Computed values

formula  symmetry  system  measured  functional  result
I2La2Ni  P-6m2  -  -  r²SCAN  total magnetic moment per atom 0.2 μB per atom
Tl2Cu2TiSe4  P42/mcm  temperature: 300  -  Boltzmann equation in PET-MAD, on a structure that the potential relaxed and DFT didn't  wave-like tunneling fraction of κL at room temperature from the Boltzmann transport equation with a machine learning potential 24 %; relative contribution of four-phonon processes to the scattering of heat-carrying modes at room temperature, from the Boltzmann transport equation with a machine-learned potential 25 %; cutoff MFP giving half of the total lattice thermal conductivity at room temperature by the BTE with a machine-learned force field 2.1 nm
NaOH·2H2O  Amm2  -  NaOH(H2O)2 (phase not stated): refractive index 1.475 (at 589 nm, greatest principal value)  r²SCAN, of the electrons alone, at long wavelengths  optical birefringence 0.096; real part of the refractive index 1.499
Cl4CsFPb2  I4/mcm  -  -  r²SCAN+rVV10  total magnetic moment per atom 0.0 μB per atom